[HSE06 on r²SCAN geometries] amorphous InGaZnO₄, In atom (bonded to 6 O; 3.46 Å from the defect) at interstitial H (charge -1; as H on metal; nearest metals Zn at 1.6 Å, In at 2.1 Å, Zn at 2.8 Å, In at 3.0 Å and Ga at 3.3 Å) (remark: such values missed their lab check, which had only other elements; a learned potential made the glass; usually not the lowest form at this charge; the sign means little, as η is near 1): ¹¹⁵In NMR quadrupolar coupling parameter C_Q = 208 MHz
[LAK on r²SCAN geometries] amorphous indium-gallium oxide (3:1 In:Ga), In atom (bonded to 4 O and 1 H; to 5 O without the defect; 1.86 Å from the defect) at interstitial H (charge -1; as H on metal; nearest metals In at 1.8 Å, In at 1.9 Å, Ga at 3.1 Å, In at 3.2 Å and In at 3.4 Å) (remark: such values missed their lab check, which had only other elements; a learned potential made the glass; usually not the lowest form at this charge; includes a lasting rearrangement of the glass): ¹¹⁵In NMR quadrupolar coupling parameter C_Q = -151 MHz
[LAK on r²SCAN geometries] amorphous In₂O₃, In atom (bonded to 6 O; 3.58 Å from the defect) at interstitial H (charge -1; as H on metal; nearest metals In at 1.9 Å, In at 2.0 Å, In at 2.8 Å, In at 2.8 Å and In at 3.3 Å) (remark: such values missed their lab check, which had only other elements; a learned potential made the glass; usually not the lowest form at this charge): ¹¹⁵In NMR quadrupolar coupling parameter C_Q = 244 MHz
[r²SCAN with semicore states] amorphous In-Ga-Zn-O (In:Ga:Zn = 2:1:1), In atom (bonded to 6 O at 2.09 to 2.58 Å), defect-free, melt-quenched sample 7 (remark: such values missed their lab check, which had only other elements; a learned potential made the glass): ¹¹⁵In NMR quadrupolar coupling parameter C_Q = 156 MHz